Computed values

Compound & Symmetry & Theory & Density [g/cm³] & Energy above competing phases [meV/atom] & Cohesive energy [eV/atom] \\
\hline
V5Se2S6 & C2/m, #12 & r2SCAN meta-GGA & 4.23 & 5 & 4.70 \\